First-principles data

a C dangling bond (backed by three Si) near the interface of SiO2 on the polar faces of 4H-SiC (model 3), 0.7 Å into the 4H-SiC from interface 2, the C face, (000-1), of 4H-SiC against SiO2, total charge +1, reaction: C-H → bare C + H in a nearby bond by HSE (remark: one path at one site in one model; the bonds that change differ from those named; this method missed its lab check) → energy of the initial state relative to the neutral passivated site alone and a hole at the valence edge of 4H-SiC 0.06 eV, energy of the transition state relative to the neutral passivated site alone and a hole at the valence edge of 4H-SiC 3.23 eV